First-principles data

Compound	Symmetry	measured	Method	Result
monoclinic zirconium(IV) oxide	C2/c, monoclinic	ZrO2 (phase not stated): bulk modulus = 212 GPa	PBE	bulk elastic modulus 164 GPa
rhombohedral BiSnI$_{2}$	R$\bar{3}$m, rhombohedral	-	r2SCAN	density ρ 5.72 g/cm^3; ΔE vs. competing phases 23 meV atom⁻¹; cohesive energy E$_{c}$ 2.39 eV/atom
CsAl2I5Cl2	Fdd2	-	PBE	volume per atom 85 Å³/atom
hexagonal AcCl$_{2}$F	P6$_{3}$/mmc, hexagonal	-	optB86b-vdW	exfoliation energy 13.9 meV Å⁻²
tetragonal TlClO$_{2}$	P$\bar{4}$2$_{1}$m, tetragonal	-	r2SCAN+rVV10	volume per atom 18 Å³/atom
Co2SiO4	Fd-3m	-	a test of r2SCAN+U+rVV10's magnetic order (no splitting calculated)	mean AM spin splitting at the HSE06 level 0.000 eV
hexagonal KTlTe	P6$_{3}$/mmc, hexagonal	-	HSE06	theoretical energy gap 0.5 eV
SrPtSi3	I4mm	-	PBE	ΔE$_{f}$ -0.7 eV/atom